1. a 5-layer stack of WS2 in AbA BaB CbC BaB AbA stacking, sites lettered from the bottom, anions in capitals: optB86b-vdW (remark: not checked against measurements) valence band maximum relative to the vacuum above -5.351 eV, conduction band minimum relative to the vacuum above -4.244 eV
2. single-layer GeS with the SnS-type structure, under +2% uniaxial strain along the zigzag direction, armchair lattice constant fixed, relaxed from a polar initial structure: PBEsol (remark: not checked against measurements) valence band maximum relative to the vacuum above -4.785 eV, conduction band minimum relative to the vacuum above -3.336 eV
3. AbA BcB-stacked WSe2 bilayer at 0° twist, 4 GPa pressure applied perpendicular to the layers, first letter is the lowest site, anion sites in capitals: r2SCAN+rVV10 (remark: not checked against measurements) valence band maximum relative to the vacuum above (at Γ) -5.021 eV, share of the valence band maximum on layer 1 from the bottom 46 %, share of the valence band maximum on layer 2 from the bottom 54 %, conduction band minimum relative to the vacuum above (at K) -3.798 eV, share of the conduction band minimum on layer 1 from the bottom 100 %, share of the conduction band minimum on layer 2 from the bottom 0.00 %
4. 5-layer stack of BN in Ab Bc Ab Ba Ac stacking, stacking notation starts at the bottom, capitals mark anions: rev-vdW-DF2 (remark: not checked against measurements) valence band maximum relative to the vacuum above -5.904 eV, conduction band minimum relative to the vacuum above -1.629 eV
5. antiparallel bilayer of boron phosphide on MoS2 in AbA Cb stacking, registry given bottom first, anions in caps, strained to a shared lattice constant a: r2SCAN+rVV10 (remark: not checked against measurements) valence band maximum relative to the vacuum above (at K) -5.328 eV, share of the valence band maximum on layer 1 from the bottom 10 %, share of the valence band maximum on layer 2 from the bottom 90 %, conduction band minimum relative to the vacuum above (at K) -4.267 eV, share of the conduction band minimum on layer 1 from the bottom 48 %, share of the conduction band minimum on layer 2 from the bottom 52 %
6. single-layer GeSe with the SnS-type structure, under +4% uniaxial strain along the zigzag direction, armchair lattice constant fixed, relaxed from a polar initial structure: r2SCAN+rVV10 (remark: not checked against measurements) valence band maximum relative to the vacuum above (at 0.72 of the way from Γ to X) -5.200 eV, conduction band minimum relative to the vacuum above (at 0.78 of the way from Γ to X) -3.437 eV
7. Ga2S3 (monolayer, structure type α-In2Se3), biaxial strain of +2%, optimized from a polar starting geometry, lower metal four-coordinate and upper metal six-coordinate: r²SCAN (remark: not checked against measurements) valence band maximum relative to the vacuum above -7.266 eV, conduction band minimum relative to the vacuum above -5.237 eV
8. ML α-In2Se3, biaxial strain of -1%, optimized from a polar starting geometry, lower metal four-coordinate and upper metal six-coordinate: HSE06 on r2SCAN+rVV10 geometries (remark: not checked against measurements; another form is lower than the polar one) valence band maximum relative to the vacuum above (at 0.26 of the way from Γ to M) -6.894 eV, conduction band minimum relative to the vacuum above (at Γ) -5.304 eV
9. bilayer H-MoTe2 with 3R-type AbA BcB stacking, with -2% biaxial strain applied, stacking notation starts at the bottom, capitals mark anions: LDA (remark: not checked against measurements) valence band maximum relative to the vacuum above -4.970 eV, conduction band minimum relative to the vacuum above -4.128 eV
10. 6L-MoS2 in the AbA-BcB-AbA-BcB-AbA-BcB configuration, stacking notation starts at the bottom, capitals mark anions: HSE06 on r2SCAN+rVV10 geometries (remark: not checked against measurements) valence band maximum relative to the vacuum above (at Γ) -5.762 eV, share of the valence band maximum on layer 1 from the bottom 3 %, share of the valence band maximum on layer 2 from the bottom 18 %, share of the valence band maximum on layer 3 from the bottom 29 %, share of the valence band maximum on layer 4 from the bottom 31 %, share of the valence band maximum on layer 5 from the bottom 16 %
11. GaS/α-In2Se3 heterostructure (monolayer on polar monolayer), 2×2 on √3×√3 R30°, polar layer lattice-matched by strain and polarized toward GaS, contact on its tetrahedral side: rev-vdW-DF2 (remark: not checked against measurements) valence band maximum relative to the vacuum above -5.435 eV, conduction band minimum relative to the vacuum above -4.754 eV
12. H-WSTe/WSe2 heterobilayer with AbA BaB stacking (top layer S-W-Te from the bottom up), registry given bottom first, anions in caps, strained to a shared lattice constant a: LDA (remark: not checked against measurements) valence band maximum relative to the vacuum above -3.834 eV, conduction band minimum relative to the vacuum above -3.306 eV
13. a 4-layer stack of MoSi2N4 in AbBcBbA BcCaCcB CaAbAaC AbBcBbA stacking, sites lettered from the bottom, anions in capitals: LDA (remark: not checked against measurements) valence band maximum relative to the vacuum above -5.136 eV, conduction band minimum relative to the vacuum above -3.813 eV
14. SnSe2 monolayer on a polar single-layer CuInP2Se6 substrate, √3×√3 supercell stacked on 1×1 with a 30° rotation, lattice mismatch taken up by the polar layer, whose dipole points away from the SnSe2 on its side without Cu: r2SCAN+rVV10 (remark: not checked against measurements) valence band maximum relative to the vacuum above (at K in the supercell's folded zone) -6.239 eV, share of the valence band maximum on layer 1 from the bottom 94 %, share of the valence band maximum on layer 2 from the bottom 6 %, conduction band minimum relative to the vacuum above (at M in the supercell's folded zone) -5.207 eV, share of the conduction band minimum on layer 1 from the bottom 5 %, share of the conduction band minimum on layer 2 from the bottom 95 %
15. parallel-stacked MoS2/WS2/MoS2 sandwich structure (AbA BcB AbA), registry given bottom first, anions in caps, strained to a shared lattice constant a: r2SCAN+rVV10 (remark: not checked against measurements) valence band maximum relative to the vacuum above (at Γ) -5.444 eV, share of the valence band maximum on layer 1 from the bottom 17 %, share of the valence band maximum on layer 2 from the bottom 66 %, share of the valence band maximum on layer 3 from the bottom 17 %, conduction band minimum relative to the vacuum above (at K) -4.387 eV, share of the conduction band minimum on layer 1 from the bottom 50 %
16. bilayer of WSSe (Se-W-S from the bottom) on MoSSe (Se-Mo-S from the bottom) in AbA BaB stacking, registry given bottom first, anions in caps, strained to a shared lattice constant a: rev-vdW-DF2 (remark: not checked against measurements) valence band maximum relative to the vacuum above -5.961 eV, conduction band minimum relative to the vacuum above -5.196 eV
17. 1L CuInP2S6 (CuInP2S6 structure type), under -2% biaxial strain, relaxed from a polar initial structure, polarization up: r²SCAN (remark: not checked against measurements) valence band maximum relative to the vacuum above -5.875 eV, conduction band minimum relative to the vacuum above -3.667 eV
18. bilayer of WSSe (S-W-Se from the bottom) on WSSe (Se-W-S from the bottom) in AbA BaB stacking, stacking notation starts at the bottom, capitals mark anions: LDA (remark: not checked against measurements) valence band maximum relative to the vacuum above -4.726 eV, conduction band minimum relative to the vacuum above -3.706 eV
19. a 5-layer stack of GaSe in AbbA BccB CaaC AbbA BccB stacking, sites lettered from the bottom, anions in capitals: r2SCAN+rVV10 (remark: not checked against measurements) valence band maximum relative to the vacuum above (at 0.04 of the way from Γ to K) -5.469 eV, share of the valence band maximum on layer 1 from the bottom 7 %, share of the valence band maximum on layer 2 from the bottom 22 %, share of the valence band maximum on layer 3 from the bottom 33 %, share of the valence band maximum on layer 4 from the bottom 27 %, share of the valence band maximum on layer 5 from the bottom 10 %
20. a parallel bilayer of GaSe-type AlTe on InSe in AbbA BccB stacking, sites lettered from the bottom, anions in capitals, strained to a common lattice: LDA (remark: not checked against measurements) valence band maximum relative to the vacuum above -5.362 eV, conduction band minimum relative to the vacuum above -4.276 eV
21. 4L MoSe2 (AbA/BcB/CbC/BcB), stacking notation starts at the bottom, capitals mark anions: HSE06 on r2SCAN+rVV10 geometries (remark: not checked against measurements) valence band maximum relative to the vacuum above (at Γ) -5.457 eV, share of the valence band maximum on layer 1 from the bottom 9 %, share of the valence band maximum on layer 2 from the bottom 40 %, share of the valence band maximum on layer 3 from the bottom 41 %, share of the valence band maximum on layer 4 from the bottom 10 %, conduction band minimum relative to the vacuum above (at 0.56 of the way from Γ to K) -3.920 eV
22. bilayer of H-WSTe (Te-W-S from the bottom) on MoSe2 in AbA BcB stacking, registry given bottom first, anions in caps, strained to a shared lattice constant a: rev-vdW-DF2 (remark: not checked against measurements) valence band maximum relative to the vacuum above -6.013 eV, conduction band minimum relative to the vacuum above -5.398 eV
23. monolayer SnSe2 on a polar monolayer of α-In2Se3-type Ga2Se3, 1×1 on 1×1 cells, the polar layer strained to fit, the polar layer's dipole away from SnSe2, which lies on its sixfold side: HSE06 on r2SCAN+rVV10 geometries (remark: not checked against measurements) valence band maximum relative to the vacuum above (at 0.29 of the way from Γ to M) -6.539 eV, share of the valence band maximum on layer 1 from the bottom 7 %, share of the valence band maximum on layer 2 from the bottom 93 %, conduction band minimum relative to the vacuum above (at M) -5.055 eV, share of the conduction band minimum on layer 1 from the bottom 8 %, share of the conduction band minimum on layer 2 from the bottom 92 %
24. a parallel bilayer of CdBr2 on InSe in AbbA CaB stacking, sites lettered from the bottom, anions in capitals, strained to a common lattice: optB86b-vdW (remark: not checked against measurements) valence band maximum relative to the vacuum above -6.054 eV, conduction band minimum relative to the vacuum above -4.555 eV
25. bilayer H-MoSTe (top, S-Mo-Te upward)/MoSe2 (bottom) with stacking order AbA CbC, registry given bottom first, anions in caps, strained to a shared lattice constant a: rev-vdW-DF2 (remark: not checked against measurements) valence band maximum relative to the vacuum above -3.922 eV, conduction band minimum relative to the vacuum above -3.535 eV
26. AbC/AcB structure of antiparallel (AP) bilayer ZrSe2, with -4% biaxial strain applied, stacking notation starts at the bottom, capitals mark anions: LDA (remark: not checked against measurements; rough, as the gap is nearly or fully closed) valence band maximum relative to the vacuum above -5.173 eV, conduction band minimum relative to the vacuum above -5.588 eV
27. parallel bilayer of CdI2-type CaCl2 on InSe in AbbA BcA stacking, registry given bottom first, anions in caps, strained to a shared lattice constant a: optB86b-vdW (remark: not checked against measurements) valence band maximum relative to the vacuum above -5.990 eV, conduction band minimum relative to the vacuum above -4.445 eV
28. a bilayer of MoSSe (S-Mo-Se from the bottom) on MoSSe (Se-Mo-S from the bottom) in AbA BaB stacking, sites lettered from the bottom, anions in capitals: r2SCAN+rVV10 (remark: not checked against measurements) valence band maximum relative to the vacuum above (at Γ) -4.919 eV, share of the valence band maximum on layer 1 from the bottom 50 %, share of the valence band maximum on layer 2 from the bottom 50 %, conduction band minimum relative to the vacuum above (at K) -3.830 eV, share of the conduction band minimum on layer 1 from the bottom 50 %, share of the conduction band minimum on layer 2 from the bottom 50 %
29. 0°-aligned PtSe2-on-HfS2 heterobilayer with AbC-BcA stacking order, registry given bottom first, anions in caps, strained to a shared lattice constant a: LDA (remark: not checked against measurements) valence band maximum relative to the vacuum above -5.773 eV, conduction band minimum relative to the vacuum above -5.301 eV
30. polar α-In2Se3-type monolayer Ga2Se3 covered with a monolayer of GaSe, 1×1 GaSe on the tetrahedral side of a 1×1 polar layer strained to match, P toward GaSe: optB86b-vdW (remark: not checked against measurements) valence band maximum relative to the vacuum above -4.968 eV, conduction band minimum relative to the vacuum above -4.190 eV
31. AbbA BaC structure of the antiparallel (AP) bilayer with SnSe2 above GaSe, registry given bottom first, anions in caps, strained to a shared lattice constant a: LDA (remark: not checked against measurements) valence band maximum relative to the vacuum above -5.864 eV, conduction band minimum relative to the vacuum above -5.430 eV
32. polar α-In2Se3-type monolayer In2S3 covered with a monolayer of HfSe2, 1×1 HfSe2 overlayer on the sixfold side of a 1×1 polar layer strained to match it, polarization directed away from the overlayer: rev-vdW-DF2 with spin-orbit coupling (remark: not checked against measurements; rough, as the gap is nearly or fully closed) valence band maximum relative to the vacuum above (at Γ) -5.486 eV, share of the valence band maximum on layer 1 from the bottom 90 %, share of the valence band maximum on layer 2 from the bottom 10 %, conduction band minimum relative to the vacuum above (at Γ) -5.483 eV, share of the conduction band minimum on layer 1 from the bottom 0.00 %, share of the conduction band minimum on layer 2 from the bottom 100 %